Simulation summary

formula  space group  method  result
ZnIn2SnP4  I-42m, No. 121  at 0 K, r2SCAN+rVV10  largest linear electro-optic coefficient at constant strain 2.70 pm/V; maximum clamped electro-optic figure of merit n³r 86.3 pm/V; maximum ratio of clamped n³r to the dielectric constant in the field direction 6.82 pm/V
CuPtSbS3  P212121, No. 19  at 0 K, r2SCAN+rVV10  largest linear electro-optic coefficient at constant strain 5.00 pm/V; maximum clamped electro-optic figure of merit n³r 359.4 pm/V; constant-strain n³r normalised by the permittivity along the field for the most favourable direction 10.02 pm/V
Al2SiTe  I-42d  at 0 K, r2SCAN  largest linear electro-optic coefficient at constant strain 2.74 pm/V; maximum ratio of clamped n³r to the dielectric constant in the field direction 6.95 pm/V; maximum clamped electro-optic figure of merit n³r 82.9 pm/V
ordered Sc0.25Al0.75N  Amm2, No. 38  at 0 K, r2SCAN  largest linear electro-optic coefficient at constant strain 1.98 pm/V; constant-strain n³r normalised by the permittivity along the field for the most favourable direction 2.28 pm/V; maximum clamped electro-optic figure of merit n³r 21.8 pm/V
In3PS3  Pmn21, No. 31  at 0 K, r2SCAN  largest linear electro-optic coefficient at constant strain 7.00 pm/V; maximum clamped electro-optic figure of merit n³r 108.6 pm/V; maximum ratio of clamped n³r to the dielectric constant in the field direction 7.57 pm/V
AsHS2  Pna21  at 0 K, r2SCAN  largest linear electro-optic coefficient at constant strain 11.10 pm/V; maximum ratio of clamped n³r to the dielectric constant in the field direction 16.11 pm/V; maximum clamped electro-optic figure of merit n³r 135.9 pm/V
h-BaTiO3  -  at 0 K, the Pockels tensor  largest linear electro-optic coefficient at constant strain 0.00 pm/V; maximum ratio of clamped n³r to the dielectric constant in the field direction 0.00 pm/V; maximum clamped electro-optic figure of merit n³r 0.0 pm/V